Simulation summary

compound & symmetry & method & result \\
\hline
BaAg2HfS4 & I222 & r2SCAN+rVV10 & volume 24.6 Å3/atom \\
monoclinic Sr$_{4}$AsPBr$_{2}$ & #10 & HSE & calculated min. direct gap 2.08 eV; calculated electronic band gap E$_{g}$ with SOC included 2.04 eV \\
monoclinic Rb$_{2}$CuPuBr$_{6}$ & #12 & r2SCAN+rVV10 & volume 32.8 Å3/atom \\
triclinic Lu$_{3}$Y$_{5}$O$_{12}$ & #1 & r²SCAN & modulus of rigidity (G) 69.1 GPa; modulus of elasticity in tension 180 GPa; Poisson's ratio 0.31; crystal density 6.64 g/cm^3; incompressibility K 155 GPa; A$_{U}$ 0.10 \\
rhombohedral Sc$_{8}$PTe$_{4}$S$_{3}$ & #166 & r²SCAN & C$_{11}$ 147 GPa; C$_{12}$ 45.2 GPa; C$_{13}$ 54.6 GPa; C$_{33}$ 149 GPa; C$_{44}$ 63.0 GPa; C$_{14}$ -18.3 GPa \\
monoclinic ordered Ga$_{0.5}$Al$_{0.5}$S & #15 & r2SCAN+rVV10 & DOS effective mass m$_{d}$* of the conduction band 1.1 m0; effective density of states in the conduction band at 300 K 2.9e+19 per cm³; gap to the next-higher conduction band 0.20 eV; hole effective mass 0.72 m0; hole density-of-states effective mass 0.78 m0; 300 K effective density of valence-band states N$_{V}$ 1.7e+19 per cm³ \\
orthorhombic Pd$_{6}$AuAl$_{2}$ & #69 & r²SCAN & average volume of palladium atoms by Bader partitioning 17.4 Å3; average volume of gold atoms by Bader partitioning 17.5 Å3; average volume of aluminum atoms by Bader partitioning 6.1 Å3 \\
Ag2ThF6 & Immm & r²SCAN & F 2p electron count per atom (filled states) 5.5; band center ε_2p − E$_{VBM}$ of occupied F states -3.99 eV \\
orthorhombic Na$_{4}$Ba$_{2}$SrAs$_{4}$ & #71 & r2SCAN+SOC & spin-orbit-induced spin splitting in the valence band 0.00 meV; valence-band linear Rashba/Dresselhaus spin-splitting coefficient 0.00 eV Å; CB spin splitting 0.00 meV; conduction-band spin-splitting coefficient α 0.00 eV Å \\
hexagonal Ti$_{6}$AuSb$_{2}$ & #189 & r²SCAN & formation energy from the elements -0.46 eV atom⁻¹ \\
rhombohedral LaYTeS & #160 & r2SCAN+rVV10 & Drude plasma energy ħΩ_p 1.04 eV; √⟨v_F²⟩ 2.90 ×10⁵ m/s; ρλ 143 ×10⁻¹⁶ Ω m²; min. plasma freq. 0.83 eV; max. plasma freq. 1.14 eV; ρ × λ (best axis) 126 ×10⁻¹⁶ Ω m² \\
monoclinic C$_{17}$H$_{18}$O$_{3}$ & #9 & r2SCAN+rVV10 & calculated min. direct gap 3.89 eV \\